Calculated properties

crystal  case  theory  remark  result
Ru(C6H6)(chd) adsorbed on Al-terminated RuAl(100) precovered with 14.9 Al per nm²  1.61 nm² cell, chd: 1,3-cyclohexadiene  optB88-vdW//rev-vdW-DF2  the same calculation in rev-vdW-DF2 missed its lab check on clean surfaces; the layer is metastable  energy of adsorption (negative = exothermic) -0.97 eV; ΔE$_{ads}$ relative to the clean surface (positive = weaker adsorption) -0.22 eV
SiHMe3 adsorbed on bare monoclinic HfO2(001)  0.95 intact molecules per nm²  HSE06-D3//r²SCAN+rVV10  not checked against measurements; the surface is metastable, as it has a lower form; at best metastable, as a reacted form is lower in r2SCAN+rVV10  adsorption energy, defined as E(adsorbate/surface) − E(surface) − E(free adsorbate) -1.13 eV
Al(CH$_3$)$_3$ adsorbate on Al/Ni-terminated NiAl(110) with a preadsorbed Me-amd density of 3.0 nm⁻²  1.64 nm² cell, Me-amd: N,N'-dimethylacetamidinate  RPBE//rev-vdW-DF2  the same calculation in rev-vdW-DF2 missed its lab check on clean surfaces  energy of adsorption (negative = exothermic) 0.32 eV
Co(CO)4 adsorbed on Si-terminated CoSi2(111) precovered with 8.1 Cl per nm²  1.12 nm² cell  optB88-vdW//rev-vdW-DF2  the same calculation in rev-vdW-DF2 missed its lab check on clean surfaces; the surface itself rearranges  energy of adsorption (negative = exothermic) -0.49 eV
atomic I adsorbed on Ni/Si-terminated NiSi(111) precovered with 1.9 Me-amd per nm²  1.54 nm² cell, Me-amd: N,N'-dimethylacetamidinate  rev-vdW-DF2  this method missed its lab check on clean surfaces; the layer rearranges into a higher form than its reference, and a lower one may exist; the search may have missed a lower arrangement of the layer  energy of adsorption (negative = exothermic) -2.81 eV
Al(C$_2$H$_5$)I$_2$ adsorbate on Al/Cu-terminated θ-phase CuAl$_2$(101)  -  r²SCAN+rVV10//rev-vdW-DF2  the same calculation in rev-vdW-DF2 missed its lab check; some starts fell apart, so it may be short-lived  energy of adsorption (negative = exothermic) -2.08 eV; formation energy w.r.t. Al(s) + CH$_4$(g) + HI(g) + H$_2$(g) -2.54 eV
IrCl(CO)$_3$(ads) on CO-precovered Ir(111) with a CO areal density of 5.8 × 10^14 cm⁻²  slab cell with a surface area of 1.03 nm²  r²SCAN+rVV10//rev-vdW-DF2  the same calculation in rev-vdW-DF2 missed its lab check on clean surfaces; the layer rearranges into a higher form than its reference, and a lower one may exist  energy of adsorption (negative = exothermic) -3.09 eV
ZrCp(NMe2)3 adsorbed on bare Si0.5Ge0.5(100), with buckled dimers (p(2×2))  0.82 intact molecules per nm²  rev-vdW-DF2//r²SCAN+rVV10  the same calculation in r2SCAN+rVV10 missed its lab check; partly dissociated, with a bond stretched by over 18%; one random arrangement of the alloy  adsorption energy, defined as E(adsorbate/surface) − E(surface) − E(free adsorbate) -2.69 eV
MoOCl adsorbed on a silicon-terminated Mo$_3$Si(110) slab precovered with 11.8 oxygen atoms per nm²  slab cell with a surface area of 1.35 nm²  r²SCAN+rVV10//rev-vdW-DF2  the same calculation in rev-vdW-DF2 missed its lab check on clean surfaces; the surface itself rearranges; the layer rearranges into a higher form than its reference, and a lower one may exist; the layer has a lower arrangement that the search missed  energy of adsorption (negative = exothermic) -4.98 eV; ΔE$_{ads}$ relative to the clean surface (positive = weaker adsorption) 0.12 eV
Rh(hfac)(CO)2 adsorbed on Rh(111) precovered with 11.4 Al per nm²  1.57 nm² cell, hfac: hexafluoroacetylacetonate  rev-vdW-DF2  this method missed its lab check on clean surfaces; the surface itself rearranges; it may split as it lands; the layer has a lower arrangement that the search missed; the search may have missed a lower arrangement of the layer  energy of adsorption (negative = exothermic) -5.37 eV
Si$_2$H$_6$ on Si-terminated tetragonal WSi$_2$(112) in the presence of preadsorbed bromine (6.4 × 10¹⁴ atoms/cm²)  slab cell with a surface area of 1.24 nm²  rev-vdW-DF2  this method missed its lab check on clean surfaces; the surface itself rearranges; the layer has a lower arrangement that the search missed  energy of adsorption (negative = exothermic) -0.34 eV; ΔE$_{ads}$ relative to the clean surface (positive = weaker adsorption) 0.05 eV
SiH$_2$Cl$_2$ adsorbed on GaN(10$\bar{1}$0) whose surface Ga and N atoms each bind a single F and a single H, respectively  1.01 intact molecules per nm²  rev-vdW-DF2//r²SCAN+rVV10  not checked against measurements; at best metastable, as a reacted form is lower in r2SCAN+rVV10  adsorption energy, defined as E(adsorbate/surface) − E(surface) − E(free adsorbate) -0.44 eV
BF$_3$ on Cl-terminated Si(111), all top-layer Si dangling bonds capped by Cl  0.87 intact molecules per nm²  RPBE-D3//r²SCAN+rVV10  not checked against measurements  adsorption energy, defined as E(adsorbate/surface) − E(surface) − E(free adsorbate) -0.12 eV
NO on the bare copper (100) surface  0.99 intact molecules per nm²  r²SCAN+rVV10  this method missed its lab check  adsorption energy, defined as E(adsorbate/surface) − E(surface) − E(free adsorbate) -1.52 eV
CH3 adsorbed on Si-terminated MnP-type RhSi(011) (axes b < a < c) precovered with 12.6 Si per nm²  1.58 nm² cell  RPBE//rev-vdW-DF2  the same calculation in rev-vdW-DF2 missed its lab check on clean surfaces; the search may have missed a lower arrangement of the layer  energy of adsorption (negative = exothermic) -2.30 eV; ΔE$_{ads}$ relative to the clean surface (positive = weaker adsorption) -0.05 eV
Mo(N(CH3)2)4 adsorbed on Mo(321) precovered with 10.8 NH per nm²  slab cell with a surface area of 1.67 nm²  r²SCAN+rVV10//rev-vdW-DF2  the same calculation in rev-vdW-DF2 missed its lab check on clean surfaces  energy of adsorption (negative = exothermic) -0.84 eV
RuCp2 adsorbed on bare tetragonal SrTiO3(001), SrO-ended  0.83 intact molecules per nm²  ωB97M-V//r²SCAN+rVV10  not checked against measurements; the real surface's reconstruction is left out  adsorption energy, defined as E(adsorbate/surface) − E(surface) − E(free adsorbate) -1.03 eV
CH$_3$ on Si-terminated tetragonal MoSi$_2$(112) in the presence of preadsorbed oxygen (12.1 × 10¹⁴ atoms/cm²)  slab cell with a surface area of 1.24 nm²  optB88-vdW//rev-vdW-DF2  the same calculation in rev-vdW-DF2 missed its lab check on clean surfaces; the surface itself rearranges; the layer rearranges into a higher form than its reference, and a lower one may exist; the layer has a lower arrangement that the search missed; may include a further rebuilding of the surface  energy of adsorption (negative = exothermic) -3.29 eV; ΔE$_{ads}$ relative to the clean surface (positive = weaker adsorption) -0.47 eV
GaEt3 adsorbed on bare rutile TiO2(110)  coverage 0.87 per nm², intact  rev-vdW-DF2//r²SCAN+rVV10  not checked against measurements; depends on the slab's thickness; at best metastable, as a reacted form is lower in r2SCAN+rVV10  adsorption energy, defined as E(adsorbate/surface) − E(surface) − E(free adsorbate) -1.03 eV
Pt(CH3)2(CO)2 adsorbed on Si-terminated PtSi(011) (axes b < a < c) precovered with 3.8 N(CH3)2 per nm²  slab cell with a surface area of 1.58 nm²  optB88-vdW//rev-vdW-DF2  the same calculation in rev-vdW-DF2 missed its lab check on clean surfaces  energy of adsorption (negative = exothermic) -0.88 eV
aniline adsorbed on AlN(10-10), with one OH on each top Al and one H on each top N  coverage 1.08 per nm², intact  r²SCAN+rVV10 in VASP  not checked against measurements; the surface is metastable, as it has a lower form  adsorption energy, defined as E(adsorbate/surface) − E(surface) − E(free adsorbate) -0.74 eV
NF$_3$ on Ge(100)(2×1) with a single OH and a single H on each dimer, the OH groups aligned on one side of the row  0.78 intact molecules per nm²  rev-vdW-DF2//r²SCAN+rVV10  not checked against measurements; at best metastable, as a reacted form is lower in r2SCAN+rVV10  adsorption energy, defined as E(adsorbate/surface) − E(surface) − E(free adsorbate) -0.18 eV
Si$_2$H$_6$ adsorbed on the C$_6$H$_6$-precovered, Si-terminated C54-TiSi$_2$(111) surface (1.7 C$_6$H$_6$/nm²)  slab cell with a surface area of 1.82 nm²  rev-vdW-DF2  this method missed its lab check on clean surfaces; an adsorbed state may be short-lived; it may split as it lands  energy of adsorption (negative = exothermic) -0.71 eV
Si$_2$H$_6$ adsorbate on the Si-terminated (011) surface of IrSi (axis setting b < a < c) precovered with 7.6 Si atoms per nm²  slab cell with a surface area of 1.57 nm²  rev-vdW-DF2  this method missed its lab check on clean surfaces  energy of adsorption (negative = exothermic) -0.45 eV